First-principles data

| Crystal | Functional | Remark | Work of separation per unit area [J m-2] |
|---|---|---|---|
| cubic LaRu₂(110)/orthorhombic Au₂O₃(010) | r2SCAN+rVV10 | this method failed a lab check: work of separation | 4.83 |
| tetragonal HfSiS(001)/orthorhombic ThS₂(001) | r2SCAN+rVV10 | this method failed a lab check: work of separation | 0.60 |